elemental rhodium (Rh) [Fm-3m], C trapped at a vacancy
functional: PBEsol on rescaled r2SCAN geometries
remark: not checked against measurements
log₁₀ c_v for 50% C trapping at 100 °C (c_v in vacancies per host atom): -8.4
log₁₀ c_v for 50% C trapping at 400 °C (c_v in vacancies per host atom): -5.0
log₁₀ c_v for 50% C trapping at 800 °C (c_v in vacancies per host atom): -3.4

trinickel aluminide (Ni3Al) [Pm-3m], C trapped at a vacancy of Ni
functional: r2SCAN+rVV10 on rescaled r2SCAN geometries
remark: not checked against measurements; run without spin, though r2SCAN would give the crystal moments
log₁₀ c_v for 50% C trapping at 100 °C (c_v in vacancies per host atom): -3.8
log₁₀ c_v for 50% C trapping at 400 °C (c_v in vacancies per host atom): -2.5
log₁₀ c_v for 50% C trapping at 800 °C (c_v in vacancies per host atom): -2.0

elemental ruthenium (Ru) [P6_3/mmc], C trapped at a vacancy
functional: PBEsol on rescaled r2SCAN geometries
remark: not checked against measurements
log₁₀ c_v for 50% C trapping at 100 °C (c_v in vacancies per host atom): -14.2
log₁₀ c_v for 50% C trapping at 400 °C (c_v in vacancies per host atom): -8.3
log₁₀ c_v for 50% C trapping at 800 °C (c_v in vacancies per host atom): -5.6

zirconium(III) nitride (ZrN) [Fm-3m], C trapped at a vacancy of Zr
functional: RPBE on rescaled r2SCAN geometries
remark: not checked against measurements
log₁₀ c_v for 50% C trapping at 100 °C (c_v in vacancies per host atom): -11.4
log₁₀ c_v for 50% C trapping at 400 °C (c_v in vacancies per host atom): -6.3
log₁₀ c_v for 50% C trapping at 800 °C (c_v in vacancies per host atom): -3.9